Computed values

- lead tantalum oxide (Pb2TaO4) (I4/mmm, tetragonal): DFT-r2SCAN enthalpy of formation -1.91 eV atom⁻¹